DFT results

Q: What does AM05 give for Li₂Ga₂SeTe₃ (#5)?
A: The CBM effective mass is 0.24 m0.

Task: estimate the PBEsol result for Bi substituting for Cd in Cu2CdSiSe4 (Pmn21) (1 in 4).
Answer: total magnetization of the cell 0.926 μ_B and maximum local spin moment 0.248 μ_B

Task: estimate the HSE06 result for BaCoP₂O₇ (#2).
Answer: computed width of the largest electronic gap close to EF 4.910 eV and maximum local spin moment 2.686 μ_B

Q: What does HSE06 give for GaPbIO₆ (#149)?
A: The computed band-gap energy is 3.37 eV.

Task: estimate the PBEsol result for a CoCu₂Al₄(112̄0) slab (#166) (6.9 Å film).
Answer: work function 4.34 eV

Task: estimate the r²SCAN+SOC result for the (100) surface of Ag7Cu2 (P-1) (9.3 Å film).
Answer: density of states within about 0.2 eV of the Fermi energy 0.259 states/eV per atom

Task: estimate the N12 result for an InGa₄As₄Sb(100) slab (#44) (4.1 Å film).
Answer: electron affinity χ 3.57 eV

Task: estimate the TM result for the (10-10) surface of MgHfAs2 (R-3m) (4.4 Å film) (remark: doubtful: it includes the strain energy of another functional's geometry).
Answer: surface energy γ 1.11 J m⁻²